{"compound": "cubic MgZrPtPd", "space_group": "F-43m", "method": "PET-OMAD-S (machine-learned potential)", "G_VRH [GPa]": 37.94, "Young's modulus (Voigt–Reuss–Hill average) [GPa]": 104.4, "C11 [GPa]": 171.2, "C12 [GPa]": 125.7, "C44 [GPa]": 53.44, "polycrystalline Poisson's ratio ν (Hill average)": 0.376}
{"compound": "chalcopyrite ZnSiP2", "space_group": "I-42d", "system": "Sc substituting for Zn, 1 in 8", "method": "BEEF-vdW", "remark": "doubtful: the moment doesn't fit the electron count, so bands are partly filled on this k-mesh", "net spin magnetic moment per cell [μB]": 0.700, "largest atomic spin magnetic moment [μB]": 0.256}
{"compound": "orthorhombic Fe3RhPd2", "space_group": "Cmmm", "method": "MACE-MPA-0 (machine-learned potential)", "volume [Å³/atom]": 14}
{"compound": "CdHgZnTe3", "space_group": "P3m1", "system": "In substituting for Zn (site 2 of 2), 1 in 8", "method": "PBEsol", "calculated electronic gap between occupied and empty levels [eV]": 0.000}
{"compound": "tetragonal GaBP2", "space_group": "P-4m2", "system": "silicon on the boron site, 25% Si", "method": "HSE06", "calculated widest gap in the density of states around EF [eV]": 1.290, "calculated electronic gap between occupied and empty levels [eV]": 0.000}
{"compound": "trigonal SrRu2O6", "space_group": "P-31m", "method": "vdW-DF2", "remark": "doubtful: it includes the strain energy of another functional's geometry", "formation energy from the elements [eV per atom]": -1.8}
{"compound": "3C-aluminum nitride", "method": "HISS", "calculated widest gap in the density of states around EF [eV]": 5.324, "calculated electronic gap between occupied and empty levels [eV]": 5.324, "lab value": "band gap 5.34 eV (zincblende)"}
{"compound": "monoclinic PdTeI2", "space_group": "P2_1/m", "system": "2D sheet, 1 layer", "method": "TM", "IP [eV]": 5.7}
{"compound": "cubic YLuF6", "space_group": "Fm-3m", "system": "neutral interstitial yttrium, 32-atom cell", "method": "LAK", "net spin magnetic moment per cell [μB]": 1, "largest atomic spin magnetic moment [μB]": 0.364}
{"compound": "tetragonal MnFePt2Ni12", "space_group": "P4/mmm", "system": "neutral hydrogen interstitial defect, 32-atom cell, from the pure elements", "method": "PBEsol", "defect formation energy [eV]": -0.1}
{"compound": "orthorhombic AuSnInSe3", "space_group": "Cmcm", "system": "lead on the tin site, 1 in 6", "method": "r2SCAN", "unit cell dimension a [angstrom]": 4.018, "lattice parameter b [angstrom]": 14.40, "unit-cell parameter c [angstrom]": 10.76, "doped-site bond distance d_avg, averaged over the 6 nearest neighbours [angstrom]": 3.019, "per-atom volume change ΔV/V0 [%]": 0.598}
{"compound": "trigonal La9Co2NiBi3", "space_group": "P-3m1", "method": "PBEsol", "volume [Å³/atom]": 29}
{"compound": "orthorhombic SrCaAuN(110) surface", "space_group": "Cmcm", "system": "10.8 Å film", "method": "HISS", "calculated smallest direct gap [eV]": 0.672}
{"compound": "tetragonal PbCd2HgSe4", "space_group": "I-42m", "method": "PBEsol", "formation energy from the elements [eV per atom]": -0.4}
{"compound": "monoclinic barium metatantalate(010) surface", "space_group": "C2/m", "system": "7.8 Å film", "method": "HISS+SOC", "calculated VBM–CBM gap [eV]": 6.0, "lab value": "bulk BaTa2O6 (orthorhombic): band gap 4.1 eV"}
{"compound": "monoclinic Mg2AuGa2", "space_group": "C2/m", "system": "silver on the magnesium site (9-fold site), 1 in 12", "method": "PBEsol", "substitution energy [eV]": 0.7}
{"compound": "Sn2Si2Ge3", "space_group": "Cm", "system": "Sb substituting for Si (site 2 of 4), 1 in 12", "method": "BEEF-vdW", "remark": "doubtful: it includes the strain energy of another functional's geometry", "substitution energy [eV]": 0.4}
{"compound": "orthorhombic CaSn2S5", "space_group": "Pmmn", "method": "r²SCAN+D3(BJ)", "electron band mass [mₑ]": 0.33}
{"compound": "tetragonal Ta2NbMo3(110) surface", "space_group": "P4/mmm", "system": "9.0 Å film", "method": "HSE06", "E_vac − EF [eV]": 4.6}
{"compound": "trigonal Ge3SSe5", "space_group": "P31m", "method": "vdW-DF3-opt1", "formation energy from the elements [eV per atom]": -0.2}
{"compound": "Fe5Sn", "space_group": "P-3m1", "system": "(10-10) surface, 7.1 Å film", "method": "HSE06", "E_vac − EF [eV]": 3.7}
{"compound": "cubic TaMoNiAl(110) surface", "space_group": "F-43m", "system": "6.5 Å film", "method": "LDA", "E_vac − EF [eV]": 4.5}
{"compound": "tetragonal MgAg2SiTe4", "space_group": "I-42m", "method": "r2SCAN", "electron band mass [mₑ]": 0.15}
{"compound": "Ba2Pd4ZnAs3", "space_group": "P-4m2", "system": "neutral Zn-on-As antisite (5-fold site), 30-atom cell", "method": "OFR2", "D(E) averaged from about 0.4 eV below to about 0.4 eV above EF [states/eV per atom]": 0.457}
{"compound": "rhombohedral ordered In0.4Al0.6P0.6Sb0.4(11-20) surface", "space_group": "R3m", "system": "4.2 Å film", "method": "PBEsol", "calculated smallest direct gap [eV]": 1.675}
{"compound": "Mg8LaZn4", "space_group": "I4/mmm", "system": "neutral Zn-on-La antisite, 52-atom cell", "method": "r²SCAN+SOC", "D(E) averaged from about 0.4 eV below to about 0.4 eV above EF [states/eV per atom]": 0.356}
{"compound": "D03 WTa3", "method": "r2SCAN", "D(E) averaged from about 0.4 eV below to about 0.4 eV above EF [states/eV per atom]": 1.031}
{"compound": "monoclinic Ga8Al4As2BiSb9", "space_group": "Cm", "system": "far pair", "method": "HSE06", "remark": "doubtful: it includes the strain energy of another functional's geometry", "pair binding energy (negative = bound) [eV]": -0.061}
{"compound": "tetragonal Hf2NiSi2(100) surface", "space_group": "P4/mbm", "system": "6.1 Å film", "method": "HISS", "remark": "doubtful: it includes the strain energy of another functional's geometry", "surface formation energy [J/m2]": 2.2}
{"compound": "orthorhombic strontium orthosilicate(010) surface", "space_group": "Fddd", "system": "10.2 Å film", "method": "HISS", "IP [eV]": 6.5}
{"compound": "chalcopyrite AgGaS2", "space_group": "I-42d", "system": "Sc substituting for Ag, 1 in 16", "method": "r2SCAN", "remark": "doubtful: the moment doesn't fit the electron count, so bands are partly filled on this k-mesh", "net spin magnetic moment per cell [μB]": 1.75, "largest atomic spin magnetic moment [μB]": 0.689}
{"compound": "hexagonal Mg6Y2Zr", "space_group": "P6/mmm", "method": "PET-OMat-S (machine-learned potential)", "lowest q = 0 optical phonon frequency ν_opt (minus sign if imaginary) [cm-1]": 72.58}